Simulation summary

Within DD-PBE0 on HSE06 geometries, a zinc vacancy in zinc oxide (charge +1, spin 3/2, about C3v symmetry, nucleus: Zn with 4 O at 1.94 to 2.00 Å, 2.0 Å from the atom with the most spin, mean of 6 alike) is found to have a quadrupole coupling constant of ⁶⁷Zn of 16.8 MHz and an integrated spin magnetization in the atom's Voronoi volume of 0.006 electrons.